Simulation summary

InSc2Al2N5 (C2/m, #12) was studied in PBE, where its cell volume per atom equals 11 Å³ per atom.
Within MACE-MPA-0 (machine-learned potential), Ni3In2Bi2 (C2/m, #12) is found to have a lowest q = 0 optical phonon frequency ν_opt (minus sign if imaginary) of 53.52 cm⁻¹.
Within HSE06@PBE, LiCa4GaAs4 (010) (Cm, #8) (thickness t = 8.5 Å) is found to have a theoretical band gap of 1.0 eV.
Within PBEsol, Ga4CO4 (Cmc2_1, #36) (remark: doubtful) is found to have a hole effective mass (harmonic mean over directions) of 0.773 m_0.
V2TaMoC4 (010) (C2/m, #12) (thickness t = 7.5 Å) was studied in PBEsol, where its density of states within about 0.2 eV of the Fermi energy equals 0.595 states/eV per atom.
Within r²SCAN, a sheet of WMoS3Se (Cm) (2 layers) (remark: doubtful) is found to have a VBM depth below vacuum of 5.8 eV.
Antimony at the tin position (Sb_Sn) in Ba2ZrSnO6 (P4/mmm, #123) (1 out of 4) was studied in rev-vdW-DF2, where its substitutional energy equals 1.5 eV.
Within PBE, Al substituting for Si (next to 3 Si and 1 Sn) in Si3Ge2Sn (P3m1) (1 in 12) is found to have an a-axis length of 4.053 Å, a cell length c of 10.14 Å, an average of the 4 shortest interatomic distances from the doping site of 2.517 Å and a volume change per atom of 0.618 %.
Within SevenNet-l3i5 (machine-learned potential), FeNi3O4 (Pm-3m, #221) (remark: not the ground state) is found to have a cell volume per atom of 10 Å³ per atom.
Within r²SCAN+D3(BJ)-ATM, the (100) surface of CuGaS2 (Pmn21) (5.7 Å film) is found to have a surface energy σ of 0.6 J m⁻².
Within PBEsol, silver at the gold position (Ag_Au) in PdAu (R-3m, #166) (+0.8% biaxial strain in the (0001) plane (cubic {111}), 12.5% Ag substitution) (remark: doubtful) is found to have a density of states within about 0.4 eV of the Fermi energy of 0.663 states/eV per atom.
Within PBE, the (100) surface of YAlGe (Cmcm) (6.1 Å film) is found to have a vacuum work function of 3.5 eV.